First-principles data

Formula & Symmetry & measured & Method & Result \\
\hline
Y$_{4}$AlSe$_{3}$ & I4/mmm, tetragonal & - & r²SCAN & net magnetic moment 0.00 μB/atom \\
RuAsTe & P2$_{1}$/c, monoclinic & - & r²SCAN+rVV10 & formation energy -0.49 eV/atom \\
Sc5Pd2Ga5 & Immm & - & r²SCAN & volume 18.3 Å³/atom \\
GaAsTe$_{2}$ & R$\bar{3}$m, rhombohedral & - & r²SCAN+rVV10 & density 6.49 g/cm³; energy above competing phases 200 meV/atom; cohesive energy 2.82 eV/atom; states at Fermi level 0.14 per eV per atom \\
Ba24Hf5VO36 & P-1 & - & HSE & computed band gap 3.00 eV \\
α-MoSi$_{2}$ & - & bulk modulus = 191.8 GPa (tetragonal, about 95% dense, 5.991 g/cc) & r²SCAN+rVV10 & bulk modulus 223 GPa \\
rock-salt MgS & - & - & HSE06+D3 & computed band gap 3.93 eV \\
B20 OsSi & - & density = 13.71 g/cm³ (FeSi type) & r²SCAN+rVV10 & density 13.57 g/cm³; energy above competing phases -2 meV/atom; cohesive energy 7.08 eV/atom \\